First-principles data

When Hf on Si's site near the interface of monoclinic HfO2(001) on amorphous SiO2 (6.3 Å into the amorphous SiO2 from interface 2, at a site bonded to 4 O) is calculated with r2SCAN (remark: one site in one model; shallow levels aren't counted), the stable charge across the gap of monoclinic HfO2 is 0.00 e.